DFT results

M-Nb2O5 (space group No. 139) by HSE06 => calculated electronic band gap 2.86 eV; vs experiment: Nb2O5 (U3O8 type): band gap 3.3 eV
marcasite-type RuP2 by r2SCAN => enthalpy of formation -0.69 eV/atom
CaMgHf3C2O3 (space group No. 160) by r2SCAN => K_0 183 GPa
rock salt SnSe (space group No. 225) by HSEsol => calculated electronic band gap 0.00 eV; vs experiment: SnSe (Pnma): band gap 0.9 eV (approximate)